DFT results

formula & space group & system & theory & remark & calculated band gap [eV] & expt. \\
\hline
Ga2GeSe5 & Cmcm & - & r²SCAN & - & 0.00 & - \\
BaCdBiF & P4/nmm & on the lattice of BaMgBiF & PBE0 & - & 1.60 & - \\
PtS2 & Pnnm & - & HSE06 & - & 0.00 & PtS2 (P-3m1): band gap 0.95 eV \\
Rb4CuAgP2 & Cm & - & vdW-DF2 & - & 0.97 & - \\
Sc3Ni2Cu & P-3m1 & -2.4% biaxial strain in the (0001) plane & HISS & - & 0.00 & - \\
C4H6N2O4 & P-1 & - & r2SCAN+D3(BJ) & - & 3.47 & - \\
alpha-tetrathiafulvalene (C$_{6}$H$_{4}$S$_{4}$) & P2$_{1}$/c, monoclinic & biaxially strained by +1% in the (001) plane & rVV10 & - & 1.28 & - \\
Rb2MoBr5I & I4mm & - & mBEEF & - & 0.16 & - \\
MgSe$_{4}$Y$_{2}$ & Aem2, orthorhombic & - & LMBJ & - & 2.87 & - \\
RuPdSb & F-43m & - & LDA & - & 0.00 & - \\
CdO$_{4}$Rb$_{2}$Ti & I$\bar{4}$, tetragonal & keeping the K$_{2}$CdTiO$_{4}$ lattice & HSE06 & doubtful: it relaxed to a cell whose proportions differ from the given one's by over 8% & 4.75 & - \\
C4H8N12O6 & P21/c & - & LDA & - & 1.85 & - \\